TiN(111) capped by a complete NH layer occupying the next N layer's sites, reaction N-H* + Si2Cl6 → N-Si(SiCl3)Cl2* + HCl (first ligand exchange; SiCl3 = trichlorosilyl), 0.93 nm² cell by transition-state theory on r²SCAN+rVV10 (remark: this method missed its lab check on barriers; a lower path may exist) -> log10 of the rate of crossing the barrier in s⁻¹ (from the gas at 1 Torr, per free site, 100 °C) -11.9, log10 of the rate of crossing the barrier in s⁻¹ (from the gas at 1 Torr, per free site, 200 °C) -9.5, log10 of the rate of crossing the barrier in s⁻¹ (from the gas at 1 Torr, per free site, 300 °C) -7.9, log10 of the rate of crossing the barrier in s⁻¹ (from the gas at 1 Torr, per free site, 400 °C) -6.8, log10 of the rate constant of crossing the barrier in s⁻¹ (from the adsorbed state, 100 °C) -6.0, log10 of the rate constant of crossing the barrier in s⁻¹ (from the adsorbed state, 200 °C) -2.3
α-cristobalite SiO₂ cut along the (101) plane and hydroxylated to 4.9 Q³ Si–OH groups per nm², etch step (*NH)SiF2(CH3) + H2O(g) → *NH2 + SiF2(CH3)(OH)(g) (H2O breaking the last Si-N back bond), 1.63 nm² cell by transition-state theory on HSE06-D3(BJ)//r²SCAN+rVV10 with a CCSD(T) cluster correction (remark: r2SCAN+rVV10 missed its lab check on barriers) -> log10 of the rate of crossing the barrier in s⁻¹ (from the gas at 1 Torr, per free site, 25 °C) -10.7, log10 of the rate of crossing the barrier in s⁻¹ (from the gas at 1 Torr, per free site, 250 °C) -5.2, log10 of the rate of crossing the barrier in s⁻¹ (from the gas at 1 Torr, per free site, 600 °C) -2.2, log10 of the rate constant of crossing the barrier in s⁻¹ (from the adsorbed state, 25 °C) -9.4, log10 of the rate constant of crossing the barrier in s⁻¹ (from the adsorbed state, 250 °C) 0.1, log10 of the rate constant of crossing the barrier in s⁻¹ (from the adsorbed state, 600 °C) 5.2
hydroxylated hexagonal La₂O₃(0001) (10.0 OH nm⁻²), reaction O-TiCl3* + H2O → O-TiCl2(OH)* + HCl (co-reactant's ligand exchange; following O-H* + TiCl4 → O-TiCl3* + HCl; the grafted Ti is bonded to one O and two OH of the surface), 1.20 nm² cell by transition-state theory on r²SCAN+rVV10 (remark: this method missed its lab check on barriers; the barrier may be largely the molecule's release from another site; the products lie above the transition state) -> log10 of the rate of crossing the barrier in s⁻¹ (from the gas at 1 Torr, per free site, 200 °C) 3.6, log10 of the rate of crossing the barrier in s⁻¹ (from the gas at 1 Torr, per free site, 300 °C) 3.5, log10 of the rate of crossing the barrier in s⁻¹ (from the gas at 1 Torr, per free site, 400 °C) 3.5, log10 of the rate constant of crossing the barrier in s⁻¹ (from the adsorbed state, 100 °C) 2.0, log10 of the rate constant of crossing the barrier in s⁻¹ (from the adsorbed state, 200 °C) 4.5, log10 of the rate constant of crossing the barrier in s⁻¹ (from the adsorbed state, 300 °C) 6.2
hydroxylated monoclinic HfO2(001), with 7.6 bridging OH per nm², reaction O-Zr(C5H5)(NMe2)2* + H2O → O-Zr(C5H5)(NMe2)(OH)* + HNMe2 (co-reactant's ligand exchange; following O-H* + ZrCp(NMe2)3 → O-Zr(C5H5)(NMe2)2* + HNMe2; the grafted Zr is bonded to two O and one OH of the surface), 1.06 nm² cell by transition-state theory on HSE06-D3(BJ)//r²SCAN+rVV10 (remark: r2SCAN+rVV10 missed its lab check on barriers; a higher saddle may lie on the way; the barrier may be largely the molecule's release from another site) -> log10 of the rate of crossing the barrier in s⁻¹ (from the gas at 1 Torr, per free site, 100 °C) 1.8, log10 of the rate of crossing the barrier in s⁻¹ (from the gas at 1 Torr, per free site, 200 °C) 1.9, log10 of the rate of crossing the barrier in s⁻¹ (from the gas at 1 Torr, per free site, 300 °C) 1.9, log10 of the rate of crossing the barrier in s⁻¹ (from the gas at 1 Torr, per free site, 400 °C) 2.0, log10 of the rate constant of crossing the barrier in s⁻¹ (from the adsorbed state, 100 °C) 2.2, log10 of the rate constant of crossing the barrier in s⁻¹ (from the adsorbed state, 200 °C) 4.5
H-covered Ge(110), reaction GeH3SiH3(g) + H* → GeH3* + SiH4(g) (exchange with a surface group; the molecule's Ge atom gives one of its own H atoms to the leaving group, and takes the surface's) at a surface Ge atom, 1.36 nm² cell by transition-state theory on ωB97M-V//r²SCAN+rVV10 (remark: not checked against measurements) -> log10 of the rate of crossing the barrier in s⁻¹ (from the gas at 1 Torr, per free site, 300 °C) -8.6, log10 of the rate of crossing the barrier in s⁻¹ (from the gas at 1 Torr, per free site, 400 °C) -6.9, log10 of the rate of crossing the barrier in s⁻¹ (from the gas at 1 Torr, per free site, 500 °C) -5.6, log10 of the rate constant of crossing the barrier in s⁻¹ (from the adsorbed state, 300 °C) -0.4, log10 of the rate constant of crossing the barrier in s⁻¹ (from the adsorbed state, 400 °C) 1.5, log10 of the rate constant of crossing the barrier in s⁻¹ (from the adsorbed state, 500 °C) 3.0
otherwise hydrogen-covered germanium (001)-(2×1) surface, reaction Si3H8(g) → Si2H5* + SiH3* (dissociative adsorption; Si2H5 goes to the Ge atom and SiH3 to the Sn atom) at the two atoms of one dimer (bare Ge and bare Sn), 2.56 nm² cell by transition-state theory on RPBE//r²SCAN+rVV10 (remark: r2SCAN+rVV10 missed its lab check on barriers; one fragment hasn't reached its own site) -> log10 of the rate of crossing the barrier in s⁻¹ (from the gas at 1 Torr, per free site, 300 °C) -8.8, log10 of the rate of crossing the barrier in s⁻¹ (from the gas at 1 Torr, per free site, 400 °C) -7.5, log10 of the rate of crossing the barrier in s⁻¹ (from the gas at 1 Torr, per free site, 500 °C) -6.5
2×2 In adatom structure of clean InN(000-1), reaction C3H8(g) → CH(CH3)2* + H* (dissociative adsorption; CH(CH3)2 goes to the In adatom and H to the N rest atom) at an adatom and the nearest rest atom (bare In and bare N), 1.30 nm² cell by transition-state theory on rev-vdW-DF2//r²SCAN+rVV10 (remark: r2SCAN+rVV10 missed its lab check on barriers; a spin crossing wasn't calculated) -> log10 of the rate of crossing the barrier in s⁻¹ (from the gas at 1 Torr, per free site, 400 °C) 2.3, log10 of the rate of crossing the barrier in s⁻¹ (from the gas at 1 Torr, per free site, 550 °C) 2.5, log10 of the rate of crossing the barrier in s⁻¹ (from the gas at 1 Torr, per free site, 700 °C) 2.6, log10 of the rate constant of crossing the barrier in s⁻¹ (from the adsorbed state, 400 °C) 10.9, log10 of the rate constant of crossing the barrier in s⁻¹ (from the adsorbed state, 550 °C) 11.4, log10 of the rate constant of crossing the barrier in s⁻¹ (from the adsorbed state, 700 °C) 11.7
clean NiO(100) slab, etch step CH3F(g) → CH3 (on 1 Ni) + F (on 1 Ni) (CH3F breaking its C-F bond), 1.38 nm² cell by transition-state theory on rev-vdW-DF2//r²SCAN+rVV10 (remark: not checked against measurements; no Hubbard U) -> log10 of the rate of crossing the barrier in s⁻¹ (from the gas at 1 Torr, per free site, 25 °C) -17.1, log10 of the rate of crossing the barrier in s⁻¹ (from the gas at 1 Torr, per free site, 250 °C) -8.2, log10 of the rate of crossing the barrier in s⁻¹ (from the gas at 1 Torr, per free site, 600 °C) -3.1, log10 of the rate constant of crossing the barrier in s⁻¹ (from the adsorbed state, 25 °C) -11.4, log10 of the rate constant of crossing the barrier in s⁻¹ (from the adsorbed state, 250 °C) -0.6, log10 of the rate constant of crossing the barrier in s⁻¹ (from the adsorbed state, 600 °C) 5.3